Simulation summary

We ran HSE06 on Os substituting for Hf (Os_Hf) in monoclinic HfO2 [P21/c, No. 14] (charge +1, spin 3/2, about C1 symmetry, nucleus: Hf with 7 O at 2.04 to 2.21 Å, 3.19 Å from the atom with the most spin) (remark: hardly checked against measurements for such a metal; the isotropic part lacks core polarization) and found that its ¹⁷⁷Hf A-tensor eigenvalue of smallest magnitude is 9.44 MHz, its intermediate-magnitude principal value of the ¹⁷⁷Hf hyperfine tensor is 9.90 MHz and its ¹⁷⁷Hf HFC principal value Aii (greatest in magnitude) is 11.8 MHz.